First-principles data

## La₂MgNi₃Ga₄ (space group #115)
r2SCAN results
enthalpy of formation: -0.5 eV/atom

## Y₃RhPd₂ (space group #123)
r2SCAN results
enthalpy of formation: -0.9 eV/atom

## Fe₃Rh₁₂Al (space group #123)
r2SCAN results
enthalpy of formation: -0.2 eV/atom

## MnIn(BF₄)₂ (space group #164)
r2SCAN+U results
enthalpy of formation: -2.6 eV/atom

## Nd₅Co₁₉B₆ (space group #191)
r2SCAN results
enthalpy of formation: -0.2 eV/atom

## TiCo₄In (space group #216)
r2SCAN results
enthalpy of formation: -0.1 eV/atom

## KNO3 phase IV (space group Pnma)
r2SCAN results
enthalpy of formation: -1.0 eV/atom
lab value: formation enthalpy -494.5 kJ/mol, or -1.025 eV/atom (niter, 298 K)

## Rb₂NiSb₂ (space group #63)
r2SCAN+rVV10 results
enthalpy of formation: -0.4 eV/atom

## CsPb(BF₄)Br₂ (space group #115)
r2SCAN+rVV10 results
enthalpy of formation: -2.5 eV/atom

## C₁₅H₁₃FO₃S (space group #2)
r2SCAN+rVV10 results
enthalpy of formation: -0.2 eV/atom

## Ca2ZnPuO6 (space group P21/c)
r2SCAN+U results
enthalpy of formation: -2.8 eV/atom

## La₂YCu (space group #99)
r2SCAN results
enthalpy of formation: -0.1 eV/atom